Crystal & Space group & Method & Result \\
\hline
ScV2H7 & P4/nmm & r2SCAN meta-GGA & total magnetic moment per atom 0.00 μ_B/atom \\
Rb3Ba2BiI4 & R-3m & r2SCAN meta-GGA & enthalpy of formation -1.67 eV/atom \\